VN [No. 225], (111)[11-2] shear loading, all other σ_ij = 0 by r²SCAN (remark: in r2SCAN the structure is unstable, or nearly so, even before it's strained) -> separation of the vanadium–nitrogen neighbours most extended by the load when sheared to 38.5% strain 2.312 Å, separation of the vanadium–nitrogen neighbours most extended by the load when sheared to 42% strain 2.349 Å, separation of the vanadium–nitrogen neighbours most extended by the load when sheared to 45.5% strain 2.389 Å, separation of the vanadium–nitrogen neighbours most extended by the load when sheared to 49% strain 2.429 Å, separation of the vanadium–nitrogen neighbours most extended by the load when sheared to 52.5% strain 2.471 Å, separation of the vanadium–nitrogen neighbours most extended by the load when sheared to 56% strain 2.515 Å